r2SCAN gives S substituting for Te in ZrTe (space group P-6m2) (1 in 18) a unit cell dimension a of 3.789 Å, a c-axis length of 3.850 Å, a mean distance between the dopant and its 6 nearest neighbours of 2.786 Å and a volumetric strain based on volume per atom of -1.355 %. r2SCAN predicts that Zr₂S (space group #164) has an average volume per atom of 20 Å³ per atom. HSE06 gives the (11-20) surface of Hf6CN2 (space group P-31m) (8.3 Å film) a WF of 3.4 eV. r2SCAN predicts that a film with its surfaces parallel to the (110) planes of RhMnTiHf (≈9 Å thick, Mn → Co substitution at the outermost Mn sites) (remark: doubtful: a missing or small moment may come from starting with too little spin, or none) has an average DOS within approximately ±0.2 eV of the Fermi level of 0.391 states/eV per atom.